Computed values

Crystal, System, Functional, Remark, Result
uncovered (111) face of aluminum, "surface Al atom (bonded to 9 Al, and to Cl of the adsorbate; 0.2 Å above the adsorbate-free surface's top heavy atom) beside the adsorbed product of the step AlCl3 → AlCl2* + Cl*, areal coverage of 0.91 per square nanometer", r²SCAN ΔSCF on r²SCAN+rVV10 geometries, "its lab check passed, but had no case like this; the product may have lower forms", BE(Al 2p3/2) relative to the Fermi edge with single-line experimental calibration 73.06 eV; Al 2p3/2 chemical shift referenced to the substrate's own Al 2p3/2 line 0.41 eV; Al 2p3/2 initial-state shift vs. the substrate line 0.46 eV; final-state term of ΔEB(Al 2p3/2) relative to the substrate peak -0.05 eV
bare Rh(111), "Al atom (bonded to N, and to 3 Rh of the surface) of intact adsorbed AlH3(NMe3), coverage 1.01 per nm²", RPBE ΔSCF on r²SCAN+rVV10 geometries, "its lab check passed, but had no case like this; partly dissociated, with a bond stretched by over 18%; its calibration, in a metal, may not carry over", BE(Al 2p3/2) relative to the Fermi edge with single-line experimental calibration 73.35 eV
hydroxylated (001) surface of monoclinic HfO2 with 7.6 bridging OH groups per nm², "Al atom (in AlCl2; bonded to 2 Cl, and to 3 O of the surface) of the adsorbed product of the step O-H* + AlCl3 → O-AlCl2* + HCl, areal coverage of 0.95 per square nanometer", PBEsol ΔSCF on r²SCAN+rVV10 geometries, "its lab check passed, but had no case like this; its calibration, in a metal, may not carry over; the product may have lower forms", "Al 2p3/2 core-level binding energy (CLBE, from the surface's pre-adsorption vacuum level, aligned to one measured peak) 79.07 eV"
AlN(0001) surface with three F atoms per four surface Al atoms, "surface Al atom (bonded to 3 N, and to C of the adsorbate; 1.6 Å below the adsorbate-free surface's top heavy atom) beside reacted ZnEt2 (split into C2H5Zn (on F) and C2H5 (on Al)), areal coverage of 1.00 per square nanometer", PBEsol ΔSCF on r²SCAN+rVV10 geometries, "its lab check passed, but had no case like this; the slab has an unscreened polarization field; the slab's own field lowers the top's lines by roughly 0.55 eV against the substrate's; its calibration, in a metal, may not carry over; other products may be lower", "Al 2p3/2 core-level binding energy (CLBE, from the surface's pre-adsorption vacuum level, aligned to one measured peak) 79.02 eV"
bare RuAl(110), "surface Al atom (bonded to 6 Ru and 4 Al, and to 2 C of the adsorbate; 0.2 Å below the adsorbate-free surface's top heavy atom) beside intact adsorbed (benzene)(1,3-cyclohexadiene)ruthenium, coverage 1.00 per nm²", PBEsol ΔSCF on r²SCAN+rVV10 geometries, "its lab check passed, but had no case like this; partly dissociated, with a bond stretched by over 18%; its calibration, in a metal, may not carry over; at best metastable, as a reacted form is lower", BE(Al 2p3/2) relative to the Fermi edge with single-line experimental calibration 72.07 eV
uncovered (111) face of copper, "Al atom (bonded to 9 Cu of the surface) of the adsorbed product of the step AlMe* → Al* + Me* (earlier: AlMe3 monomer dissociates at its bond to Me, then the fragment gives Me to the face), areal coverage of 1.14 per square nanometer", PBEsol ΔSCF on r²SCAN+rVV10 geometries, "its lab check passed, but had no case like this; its calibration, in a metal, may not carry over; the product may have lower forms", BE(Al 2p3/2) relative to the Fermi edge with single-line experimental calibration 72.49 eV
a-Al2O3 (7.2 OH/nm²), "surface Al atom (bonded to 5 O, and to O of the adsorbate; 3.4 Å below the adsorbate-free surface's top heavy atom) beside reacted OH (turned into H2O (with H from the slab, on Al)), areal coverage of 0.90 per square nanometer", r²SCAN ΔSCF on r²SCAN+rVV10 geometries, "its lab check passed, but had no case like this; one small patch, and a learned potential made the glass; the surface is metastable, as it has a lower form; its calibration, in a metal, may not carry over; other products may be lower", "Al 2p3/2 core-level binding energy (CLBE, from the surface's pre-adsorption vacuum level, aligned to one measured peak) 79.23 eV"